DFT results

[HSE06+D3(BJ)] C10H2Cl2O2S2 (P21/c), 2 GPa: computed Eg^dir = 1.240 eV
[HSE06] lithium iridium sulfide LiIrS2 (P-3m1): computed Eg^dir = 2.404 eV, G_Hill = 46.04 GPa, Hill-averaged Young's modulus = 116.5 GPa, elastic stiffness constant C11 = 217.8 GPa, elastic stiffness constant C12 = 67.03 GPa, elastic stiffness constant C13 = 39.00 GPa